Computed values

DFT-r2SCAN predicts that a neutral Va$_{\mathrm{Pt}}$ center (site 1 of 3) in orthorhombic Ge$_2$PdPt$_3$ (Pmc2$_1$) (24-atom host supercell) has a mean outward displacement of first-shell atoms from the defect site of -0.141 Å and a max. displacement of host atoms of 0.324 Å.

DFT-r2SCAN gives a neutral Nb$_{\mathrm{W}}$ center in tetragonal Mo$_5$NbW$_2$ (I4/mmm) (32-atom host supercell) a mean outward displacement of first-shell atoms from the defect site of 0.018 Å and a max. displacement of host atoms of 0.018 Å.

DFT-r2SCAN gives a neutral Te$_{\mathrm{Pb}}$ center in monoclinic CdPbSn$_2$Te$_4$ (P2/m) (32-atom host supercell) a mean outward displacement of first-shell atoms from the defect site of 0.019 Å and a max. displacement of host atoms of 0.093 Å.

DFT-HSE06 gives a neutral Te$_{\mathrm{Se}}$ center (site 1 of 2) in tetragonal S$_2$Se$_3$TeZn$_6$ (P$\bar{4}$m2) (24-atom host supercell) a mean outward displacement of first-shell atoms from the defect site of 0.125 Å and a max. displacement of host atoms of 0.144 Å.

DFT-r2SCAN gives a neutral Ni vacancy (next to 8 Al, 2 Co and 4 Rh) in Rh3CoNi3Al7 (P1) (28-atom cell) a mean outward displacement of first-shell atoms from the defect site of -0.022 Å and a max. displacement of host atoms of 0.102 Å.

DFT-r2SCAN gives a neutral Va$_{\mathrm{La}}$ center (next to 3 Bi and 3 Te) in rhombohedral Bi$_3$La$_8$SnTe$_4$ (R$\bar{3}$m) (32-atom host supercell) a mean outward displacement of first-shell atoms from the defect site of -0.004 Å and a max. displacement of host atoms of 0.064 Å.

DFT-PBEsol predicts that a neutral Va$_{\mathrm{Ir}}$ center (site 1 of 4) in tetragonal FeIr$_9$V$_2$ (P4/mmm) (48-atom host supercell) (remark: not the ground state) has a mean outward displacement of first-shell atoms from the defect site of -0.024 Å and a max. displacement of host atoms of 0.035 Å.

DFT-r2SCAN predicts that a neutral Rh$_{\mathrm{Cu}}$ center (next to 12 Cu) in cubic Cu$_7$Rh (Fm$\bar{3}$m) (32-atom host supercell) has a mean outward displacement of first-shell atoms from the defect site of 0.028 Å and a max. displacement of host atoms of 0.028 Å.

r2SCAN+D3(BJ) gives a neutral Va$_{\mathrm{In}}$ center in trigonal Ga$_3$InS$_2$Se$_2$ (P$\bar{3}$m1) (48-atom host supercell) a mean outward displacement of first-shell atoms from the defect site of -0.070 Å and a max. displacement of host atoms of 0.878 Å.

DFT-r2SCAN gives a neutral Va$_{\mathrm{Si}}$ center in tetragonal Pd$_5$SiSn (P4/mmm) (28-atom host supercell) a mean outward displacement of first-shell atoms from the defect site of -0.022 Å and a max. displacement of host atoms of 0.022 Å.

DFT-HSE06 predicts that a neutral Va$_{\mathrm{F}}$ center (site 1 of 3) in Ruddlesden-Popper F$_7$K$_3$Ni$_2$ (24-atom host supercell) (remark: not the ground state) has a mean outward displacement of first-shell atoms from the defect site of -0.054 Å and a max. displacement of host atoms of 0.074 Å.

DFT-r2SCAN predicts that a neutral Se-on-Hg antisite (next to 4 Te) in Hg2SeTe (R3m) (32-atom cell) has a mean outward displacement of first-shell atoms from the defect site of -0.007 Å and a max. displacement of host atoms of 1.437 Å.

DFT-r2SCAN gives a neutral Au vacancy (site 2 of 2) in Pd12Au3Bi (P4/mmm) (32-atom cell) a mean outward displacement of first-shell atoms from the defect site of -0.052 Å and a max. displacement of host atoms of 0.086 Å.

DFT-r2SCAN gives a neutral Va$_{\mathrm{Si}}$ center (site 1 of 3) in tetragonal GaLa$_2$Pt$_3$Si$_4$ (P$\bar{4}$m2) (30-atom host supercell) a mean outward displacement of first-shell atoms from the defect site of 0.016 Å and a max. displacement of host atoms of 0.060 Å.

DFT-PBEsol predicts that a neutral Al-on-Nb antisite in Heusler NbCo2Al (Fm-3m) (32-atom cell) has a mean outward displacement of first-shell atoms from the defect site of -0.007 Å and a max. displacement of host atoms of 0.018 Å.

DFT-HSE06 predicts that a neutral Va$_{\mathrm{Cl}}$ center (4-fold site) in hexagonal Cl$_6$OSr$_4$ (P6$_3$mc) (44-atom host supercell) has a mean outward displacement of first-shell atoms from the defect site of -0.013 Å and a max. displacement of host atoms of 0.064 Å.

DFT-r2SCAN predicts that a neutral Te$_{\mathrm{Hg}}$ center (site 2 of 5) in monoclinic CdHg$_5$STe$_5$ (Cm) (36-atom host supercell) has a mean outward displacement of first-shell atoms from the defect site of 0.159 Å and a max. displacement of host atoms of 0.432 Å.

DFT-r2SCAN gives a neutral Va$_{\mathrm{Ba}}$ center in tetragonal BaFeP$_2$Rh (I$\bar{4}$m2) (25-atom host supercell) (remark: doubtful: the result may have an error that comes from the set-up or the analysis) a mean outward displacement of first-shell atoms from the defect site of -0.031 Å.

DFT-r2SCAN gives a neutral Va$_{\mathrm{O}}$ center (next to 1 Mg and 3 Zn) in tetragonal MgO$_2$Zn (P$\bar{4}$2$_1$m) (32-atom host supercell) a mean outward displacement of first-shell atoms from the defect site of -0.151 Å and a max. displacement of host atoms of 0.262 Å.

DFT-r2SCAN gives a neutral Pd$_{\mathrm{Sn}}$ center (site 2 of 2) in tetragonal AuPd$_{15}$Sn$_4$ (P4/mmm) (40-atom host supercell) a mean outward displacement of first-shell atoms from the defect site of -0.007 Å and a max. displacement of host atoms of 0.059 Å.

DFT-r2SCAN predicts that a neutral Va$_{\mathrm{Fe}}$ center in tetragonal CFe$_2$RuSc (P4/mmm) (30-atom host supercell) has a mean outward displacement of first-shell atoms from the defect site of -0.154 Å and a max. displacement of host atoms of 0.244 Å.

DFT-r2SCAN predicts that a neutral Va$_{\mathrm{Ta}}$ center in orthorhombic C$_4$Si$_3$Ta (Amm2) (32-atom host supercell) has a mean outward displacement of first-shell atoms from the defect site of 0.080 Å and a max. displacement of host atoms of 0.155 Å.

DFT-r2SCAN gives a neutral Va$_{\mathrm{Hg}}$ center in trigonal BeCdHgS$_3$ (P3m1) (24-atom host supercell) a mean outward displacement of first-shell atoms from the defect site of -0.234 Å and a max. displacement of host atoms of 0.263 Å.

DFT-PBEsol gives a neutral Pt$_{\mathrm{Ni}}$ center (site 1 of 3) in orthorhombic FeNi$_5$Pt$_2$ (Cmmm) (32-atom host supercell) a mean outward displacement of first-shell atoms from the defect site of 0.043 Å and a max. displacement of host atoms of 0.066 Å.

DFT-r2SCAN predicts that a neutral Pd-on-Al antisite in Y3PdNiCuAl3 (P3) (27-atom cell) has a mean outward displacement of first-shell atoms from the defect site of 0.007 Å and a max. displacement of host atoms of 0.137 Å.

DFT-r2SCAN predicts that a neutral Ga$_{\mathrm{In}}$ center (site 1 of 3) in triclinic As$_7$Ga$_4$In$_3$ (P1) (28-atom host supercell) has a mean outward displacement of first-shell atoms from the defect site of -0.136 Å and a max. displacement of host atoms of 0.141 Å.

DFT-r2SCAN gives a neutral Mg vacancy in CaMgF4 (C2/c) (24-atom cell) a mean outward displacement of first-shell atoms from the defect site of 0.099 Å and a max. displacement of host atoms of 0.482 Å.

DFT-r2SCAN gives a neutral Va$_{\mathrm{O}}$ center (next to 2 Al and 1 Nb) in monoclinic AlNbO$_4$ (P2/c) (48-atom host supercell) a mean outward displacement of first-shell atoms from the defect site of 0.307 Å and a max. displacement of host atoms of 0.505 Å.

DFT-PBEsol gives a neutral Va$_{\mathrm{Mn}}$ center (site 4 of 4) in trigonal Mn$_8$Ta$_3$Ti (P3m1) (36-atom host supercell) a mean outward displacement of first-shell atoms from the defect site of -0.041 Å and a max. displacement of host atoms of 0.097 Å.

DFT-r2SCAN predicts that a neutral Va$_{\mathrm{Ba}}$ center (3-fold site) in monoclinic Ba$_3$Bi$_4$Sc$_2$ (C2/m) (27-atom host supercell) has a mean outward displacement of first-shell atoms from the defect site of -0.139 Å and a max. displacement of host atoms of 0.286 Å.

DFT-r2SCAN predicts that a neutral Ir$_{\mathrm{Ti}}$ center in orthorhombic Ir$_5$Ti (Cmmm) (36-atom host supercell) has a mean outward displacement of first-shell atoms from the defect site of -0.001 Å and a max. displacement of host atoms of 0.044 Å.

DFT-r2SCAN gives a neutral Va$_{\mathrm{As}}$ center (site 2 of 2) in trigonal AsTi$_2$ (P31m) (54-atom host supercell) a mean outward displacement of first-shell atoms from the defect site of -0.090 Å and a max. displacement of host atoms of 0.444 Å.